Simulation summary

[DFT (PBEsol)] rhombohedral BiRbS2 [R3m] (remark: doubtful): hole mass (harmonic mean over directions) = 1.879 m_e
[r2SCAN meta-GGA] tetragonal K2TeBr6 [I4/m] (remark: doubtful): hole mass (harmonic mean over directions) = 1.976 m_e
[vdW-DF-cx] tetragonal Cd2GeTe4 [I-42m] (remark: doubtful): hole mass (harmonic mean over directions) = 0.255 m_e
[r2SCAN+D3(BJ)] monoclinic C6H5NO3 [P21/m], under 1 GPa pressure: hole mass (harmonic mean over directions) = 2.195 m_e